Formula	System	Theory	Lowest of three vibrational eigenfrequencies with only the H atom free to move [1/cm]	H vibrational frequency (second highest of three modes, frozen lattice) [1/cm]	H vibrational frequency (highest of three modes, frozen lattice) [1/cm]
H_ad on the (111) face of Mo	1.9 H atoms/nm², most stable site	rev-vdW-DF2	281	966	1314